First-principles data

monoclinic intermetallic WIr (space group No. 10) was studied in r²SCAN, where its energy of formation equals -0.3 eV/atom.

Y2AgAlO5 (space group P-6m2) was studied in r2SCAN, averaged at 300 K, over all directions, where its mean hole mass equals 3.48 mₑ.

orthorhombic potassium tantalum oxide K₃TaO₄ (space group No. 62) was studied in r2SCAN+rVV10, where its volume equals 17 Å³/atom.

triclinic mercury(II) metavanadate (space group No. 2) was studied in HSE06, on the structure from r2SCAN+rVV10, where its electronic permittivity in HSE06 equals 4.52.

Within r²SCAN, cubic Al₁₂Ga₄SiAs₁₅ (space group No. 217) is found to have a volume of 23 Å³/atom.

triclinic Ni₁₂Zn₆GdNaO₃₂ (space group No. 1) was studied in r2SCAN+U, where its bulk modulus equals 161 GPa.

Within r²SCAN, a tetragonal tantalum pentoxide(110) slab (space group No. 87) is found to have a surface energy of 0.9 J/m2.

Within r2SCAN with independent particles and HSE06's gap, at 589 nm, rhombohedral tricalcium tungstate (space group No. 146) (gap: HSE06, wavelength: 589, thickness: 500) is found to have a refractive index at 589 nm, if that lies below the direct gap of 2.01 and a birefringence at 589 nm, if that lies below the direct gap of 0.022.

monoclinic scandium zirconium nitride Sc₅ZrN₄ (space group No. 12) was studied in r²SCAN, where its volume equals 14 Å³/atom.

Within r²SCAN, tetragonal lanthanum beryllium nitride La₃BeN₃ (space group No. 123) is found to have a volume of 17 Å³/atom.

Within r²SCAN, Ba7Sn9O24 (space group R3m) is found to have a net moment of 0.0 μB/atom.

LiGe4Se (space group P-3m1) was studied in r2SCAN+rVV10, where its energy of formation equals -0.4 eV/atom.

monoclinic beryllium zinc phosphide BeZnP₄ (space group No. 14) was studied in r²SCAN, where its bulk modulus equals 82 GPa.

a spinel cadmium thioaluminate(311) slab (space group No. 227) (terminated at a different atomic plane) was studied in r²SCAN, where its surface energy equals 0.8 J/m2.

rhombohedral calcium hafnium oxide CaHf₈O₁₇ (space group No. 146) was studied in r²SCAN, where its density equals 9.72 g/cm³, its energy above competing phases equals 60 meV/atom and its cohesive energy equals 7.61 eV/atom.

tetragonal intermetallic Rh₄Pd₂Be₅ (space group No. 139) was studied in r²SCAN, where its bulk modulus equals 213 GPa.

The (012) surface of FeRuPtGe (space group Pmn21) was studied in r²SCAN, where its surface energy equals 1.4 J/m2.

Within r2SCAN+U, triclinic LaBi₈Fe₇B₁₆O₄₈ (space group No. 2) (remark: the magnetic order is undecided) is found to have a largest atomic moment of 4.05 μB.

Within r2SCAN, harmonic, LuAP (LuAP) is found to have a lowest optical phonon at Γ (negative if imaginary) by r2SCAN of 97 cm⁻¹, a highest phonon at Γ without the LO shift by r2SCAN of 728 cm⁻¹, a lowest phonon among the waves that double the cell (negative if imaginary) by r2SCAN of 82 cm⁻¹, a most imaginary phonon (negative, or 0 if there is none) by r2SCAN of 0 cm⁻¹, a top of the phonon spectrum by r2SCAN of 758 cm⁻¹ and a mean phonon frequency by r2SCAN of 402 cm⁻¹.

Within r2SCAN+U, triclinic Li₁₅CuNi₄P₈O₃₂ (space group No. 1) is found to have a volume of 11 Å³/atom.

Within r²SCAN, YScC (space group F-43m) is found to have a density of 3.93 g/cm³, an energy above competing phases of 38 meV/atom, a cohesive energy of 5.71 eV/atom and a states at Fermi level of 0.54 per eV per atom.

Within r²SCAN, Pt5In3 (space group R3m) is found to have a volume of 19 Å³/atom.

Within r2SCAN+rVV10, monoclinic Al₂Zn₃Sb₂Te₃ (space group No. 5) is found to have a bulk modulus of 52 GPa.

monoclinic titanium molybdenum aluminum silicide TiMo₂Al₅Si (space group No. 5) was studied in r²SCAN, where its largest atomic moment equals 0.34 μB, its magnetisation equals 0.06 T, its size of the spin polarisation at Fermi level equals 24 % and its lead of parallel spins over the best other order equals 7 meV per magnetic atom.